1. LiLaSb2O7 (space group #119), biaxial ε∥ = -4.5%, (001) plane: vdW-DF-cx calculated band gap 0.6 eV